Calculated properties

Si-I, gallium–arsenic defect pair (Ga_Si–As_Si), in its lowest form at each charge / r2SCAN meta-GGA / V_rel (q = 0): 4.9 Å³ / rate of change of formation energy with (001) in-plane biaxial tensile strain at charge 0: -37 meV/% / formation energy change per unit tensile strain under [110] uniaxial stress, defect charge 0: -18 meV/%
4H-SiC, phosphorus–nitrogen defect pair (P_Si–N_C), in its lowest form at each charge / r2SCAN meta-GGA (remark: not checked against measurements) / V_rel (q = 0): 0.4 Å³ / rate of change of formation energy with (001) in-plane biaxial tensile strain at charge 0: -57 meV/% / rate of change of the formation energy with uniaxial-stress tensile strain along [100], q = 0, lowest value over orientations: -61 meV/% / highest slope of formation energy vs. tensile strain among defect orientations, uniaxial stress along [100], charge 0: 53 meV/%
B2 RuAl, scandium replacing ruthenium / DFT (PBEsol) (remark: not checked against measurements) / Ω_rel: 8.3 Å³ / formation energy sensitivity to equibiaxial tensile strain in the (001) plane, ∂E_form/∂ε: -119 meV/% / ∂E_form/∂ε for [100] uniaxial loading with free lateral relaxation, tensile strain positive: -40 meV/%
monoclinic HfO2, nitrogen–fluorine defect pair (N_O–F_O), in its lowest form at each charge / HSE06 hybrid DFT (remark: not checked against measurements) / relaxation volume ΔV_rel of the -1 charge state, Fermi energy at the valence band edge: 4.1 Å³ / V_rel (q = -1, EF = CBM): 4.0 Å³
Ru2Si (Pnma), Ru on Si's site / r2SCAN meta-GGA / defect relaxation volume (192-site supercell): 3.1 Å³ / shortest defect–Ru distance: 2.47 Å / distance of the Ru defect atom from the centre of its site: 0.13 Å / Bader charge on the Ru point-defect atom: 0.07 e
quartz (SiO2) (P3221), hydrogen–carbon defect pair (H_i–C_Si), in its lowest form at each charge / r2SCAN meta-GGA (remark: not checked against measurements) / relaxation volume ΔV_rel of the -1 charge state, Fermi energy at the valence band edge: -1.1 Å³ / V_rel (q = -1, EF = CBM): -16.0 Å³ / gradient of formation energy against tensile biaxial strain, (001) plane, charge -1, p-type limit (EF at VBM): 19 meV/% / strain sensitivity of the defect formation energy under [100] uniaxial tensile stress, signed minimum over orientations (q = -1, Fermi level at VBM): -16 meV/% / max. dE_f/dε over orientations (uniaxial stress ∥ [100], tensile ε > 0, q = -1, EF = E_VBM): 34 meV/%
diamond-cubic Ge (Fd-3m), interstitial Mg, in the lowest form on its migration path / HSE06 hybrid DFT (remark: the same calculation in r2SCAN missed its lab check) / relaxation volume ΔV_rel of the +2 charge state, Fermi energy at the valence band edge: 19.0 Å³ / V_rel (q = +2, EF = CBM): 35.2 Å³
IrAl (Pm-3m), fluorine trapped by the iridium vacancy, F next to 6 Al / r2SCAN meta-GGA (remark: the real crystal is probably full of vacancies, unlike this ideal one; rough, from a coarse k-mesh) / Ω_rel: -1.8 Å³
c-In2O3, nitrogen replacing oxygen, in its lowest form at each charge / DD-r2SCAN (remark: not checked against measurements) / relaxation volume ΔV_rel of the +2 charge state, Fermi energy at the valence band edge: 6.5 Å³ / V_rel (q = +2, EF = CBM): 17.9 Å³
θ-TaN, vacancy–manganese defect pair (Vac_Ta–Mn_Ta), in the lowest form on its migration path / r2SCAN meta-GGA (remark: not checked against measurements) / Ω_rel: -5.1 Å³ / solute local moment: 3.5 μ_B / total magnetization change on defect formation: 3.8 μ_B
theta-CuAl2, cadmium replacing copper / DFT (PBEsol) (remark: not checked against measurements) / Ω_rel: 13.7 Å³ / formation energy sensitivity to equibiaxial tensile strain in the (001) plane, ∂E_form/∂ε: -99 meV/% / ∂E_form/∂ε for [100] uniaxial loading with free lateral relaxation, tensile strain positive: -32 meV/%
alpha-Al2O3, niobium replacing aluminum, in its lowest form at each charge / DD-r2SCAN (remark: not checked against measurements) / relaxation volume ΔV_rel of the +2 charge state, Fermi energy at the valence band edge: 9.3 Å³ / V_rel (q = +2, EF = CBM): 25.4 Å³ / gradient of formation energy against tensile biaxial strain, (001) plane, charge +2, p-type limit (EF at VBM): -92 meV/% / dE_f/dε (uniaxial stress ∥ [100], tensile ε > 0, q = +2, EF = E_VBM): -32 meV/%
diamond (C), hydrogen–nitrogen defect pair (H_i–N_C), in its lowest form at each charge / r2SCAN meta-GGA / V_rel (q = 0): 4.7 Å³ / rate of change of formation energy with (001) in-plane biaxial tensile strain at charge 0: -237 meV/% / rate of change of the formation energy with uniaxial-stress tensile strain along [110], q = 0, lowest value over orientations: -258 meV/% / highest slope of formation energy vs. tensile strain among defect orientations, uniaxial stress along [110], charge 0: 23 meV/%
CaF2 (Fm-3m), O on F's site next to interstitial H, in its lowest form at each charge / r2SCAN meta-GGA (remark: not checked against measurements) / relaxation volume ΔV_rel of the +1 charge state, Fermi energy at the valence band edge: 7.3 Å³ / V_rel (q = +1, EF = CBM): 18.1 Å³
α-Ti (P63/mmc), Fe on Ti's site / DFT (PBEsol) (remark: this method missed its lab check) / Ω_rel: -6.9 Å³ / formation energy sensitivity to equibiaxial tensile strain in the (001) plane, ∂E_form/∂ε: 22 meV/% / lowest slope of formation energy vs. tensile strain among defect orientations, uniaxial stress along [100]: -31 meV/% / strain derivative of the defect formation energy for uniaxial stress along [100] (tensile strain positive), maximum over defect orientations: 25 meV/%
B2 NiAl (Pm-3m), titanium replacing aluminum / RPBE (remark: not checked against measurements) / Ω_rel: 3.5 Å³ / formation energy sensitivity to equibiaxial tensile strain in the (001) plane, ∂E_form/∂ε: -22 meV/% / ∂E_form/∂ε for [100] uniaxial loading with free lateral relaxation, tensile strain positive: -7 meV/%
cubic ZnS, vacancy–vacancy defect pair (Vac_S–Vac_S), in its lowest form at each charge / DD-r2SCAN (remark: not checked against measurements) / relaxation volume ΔV_rel of the -2 charge state, Fermi energy at the valence band edge: -43.1 Å³ / V_rel (q = -2, EF = CBM): -62.8 Å³ / biaxial strain coefficient of the defect formation energy ((001) plane, tensile positive), lowest value over all orientations, charge state -2, Fermi energy at the valence-band edge: 142 meV/% / (dE_f/dε_∥)_max over orientations, (001) biaxial strain, tension positive, q = -2, EF = E_VBM: 219 meV/% / strain sensitivity of the defect formation energy under [110] uniaxial tensile stress, signed minimum over orientations (q = -2, Fermi level at VBM): 35 meV/% / max. dE_f/dε over orientations (uniaxial stress ∥ [110], tensile ε > 0, q = -2, EF = E_VBM): 123 meV/%
wurtzite AlN (P63mc), calcium replacing aluminum, in its lowest form at each charge / HSE06 hybrid DFT (remark: not checked against measurements) / relaxation volume ΔV_rel of the +1 charge state, Fermi energy at the valence band edge: 12.5 Å³ / V_rel (q = +1, EF = CBM): 19.5 Å³ / gradient of formation energy against tensile biaxial strain, (001) plane, charge +1, p-type limit (EF at VBM): -168 meV/% / dE_f/dε (uniaxial stress ∥ [100], tensile ε > 0, q = +1, EF = E_VBM): -59 meV/%
A-La2O3, vacancy–vacancy defect pair (Vac_O–Vac_La), in its lowest form at each charge / r2SCAN meta-GGA (remark: not checked against measurements) / relaxation volume ΔV_rel of the -2 charge state, Fermi energy at the valence band edge: 6.8 Å³ / V_rel (q = -2, EF = CBM): 6.2 Å³
Pd2Al3 (P-3m1), palladium vacancy defect / r2SCAN meta-GGA / defect relaxation volume (135-site supercell): -4.9 Å³
W (Im-3m), lithium substitutional / r2SCAN meta-GGA / defect relaxation volume (216-site supercell): -3.0 Å³ / shortest defect–W distance: 2.76 Å / Bader charge on the Li point-defect atom: 0.83 e
rutile GeO2, hafnium replacing germanium, in its lowest form at each charge / r2SCAN meta-GGA (remark: not checked against measurements) / V_rel (q = 0): 10.1 Å³ / rate of change of formation energy with (001) in-plane biaxial tensile strain at charge 0: -153 meV/% / formation energy change per unit tensile strain under [100] uniaxial stress, defect charge 0: -41 meV/%
β-Si3N4, technetium replacing silicon, in its lowest form at each charge / r2SCAN meta-GGA (remark: not checked against measurements) / V_rel (q = 0): 7.8 Å³
VSi2 (P6222), aluminum replacing vanadium / r2SCAN meta-GGA / defect relaxation volume (243-site supercell): 4.2 Å³ / shortest defect–Si distance: 2.55 Å / Bader charge on the Al point-defect atom: 2.13 e